{"compound": "MoPt4(100) slab", "space_group": "I4/m", "system": "12.4 Å thick", "method": "PBEsol", "density of states N(E) averaged over approximately EF ± 0.2 eV [states/eV per atom]": 0.788}
{"compound": "MgLa3AlS7", "space_group": "P63", "method": "r²SCAN+rVV10", "formation enthalpy [eV atom⁻¹]": -2.24}
{"compound": "Hf3Fe2In3", "space_group": "P31m", "system": "Ga_In defect, substituted fraction x = 1/9", "method": "r2SCAN", "lattice parameter a [Å]": 7.209, "unit-cell edge length c [Å]": 3.227, "average distance from the dopant site to its 12 nearest neighbors [Å]": 2.985, "change in cell volume per atom [%]": -1.250}
{"compound": "Sc3RuCoAl4", "space_group": "P-6", "method": "MACE-MPA-0 (machine-learned potential)", "formation enthalpy [eV atom⁻¹]": -0.58}
{"compound": "Sc3CoZn2", "space_group": "P4/mmm", "system": "(110) surface, 4.5 Å film", "method": "HSE06", "magnetic moment per atom [μ_B/atom]": 0.08}
{"compound": "HfTi2V2N5(110) slab", "space_group": "I4/mmm", "system": "8.5 Å thick", "method": "HSE06", "work function Φ [eV]": 2.75}
{"compound": "Co2PtNi2", "space_group": "I4/mmm", "system": "(110) surface, 5.5 Å film", "method": "HSE06", "computed E_gap [eV]": 0.00}
{"compound": "Sn2BiSbSe5", "space_group": "Cm", "system": "neutral Sn-on-Sb antisite, 36-atom cell", "method": "r2SCAN", "average nearest-neighbor outward relaxation at the defect site [Å]": 0.045, "displacement d_max of the most displaced host atom [Å]": 0.146}
{"compound": "Ta7Ir6", "space_group": "R-3m", "system": "(10-11) surface, 4.5 Å film", "method": "PBEsol", "work function Φ [eV]": 4.44}
{"compound": "Sr2Cu(101) slab", "space_group": "I4/mcm", "system": "12.9 Å thick", "method": "PBEsol+D3(BJ)", "density of states N(E) averaged over approximately EF ± 0.2 eV [states/eV per atom]": 0.756}
{"compound": "Ti3RhIr8", "space_group": "P2/m", "method": "HSE06", "formation enthalpy [eV atom⁻¹]": -0.86}
{"compound": "wolframite-type GaTaO4", "space_group": "P2/c", "system": "Ca substituting for Ga, 1 in 4", "method": "HSE06", "remark": "doubtful: it includes the strain energy of another functional's geometry", "substitutional energy [eV]": 0.58}
{"compound": "Mg5Sn2", "space_group": "C2/c", "system": "V_Sn^0 defect, 28-site supercell, μ_Mg at the Mg-rich limit", "method": "LDA", "remark": "doubtful: it includes the strain energy of another functional's geometry", "E_f [eV]": 0.87}
{"compound": "Pd8GaTe2", "space_group": "P-1", "method": "PBEsol", "remark": "doubtful: it relaxed to a cell whose proportions differ from the given one's by over 8%", "density of states N(E) averaged over approximately EF ± 0.4 eV [states/eV per atom]": 0.422, "Hill shear modulus [GPa]": 29.66, "Young's modulus (Voigt–Reuss–Hill average) [GPa]": 83.72, "ν (Hill average)": 0.411, "longitudinal sound velocity vl (polycrystalline) [km/s]": 4.239, "transverse acoustic velocity vT in polycrystalline form [km/s]": 1.644}
{"compound": "neodymium metaborate", "space_group": "C2/c", "method": "mBEEF", "maximum site-projected spin moment [μ_B]": 2.702}
{"compound": "LaRhIn2", "space_group": "Cmcm", "system": "Co_Rh defect, substituted fraction x = 1/8", "method": "PBEsol", "substitutional energy [eV]": 1.23}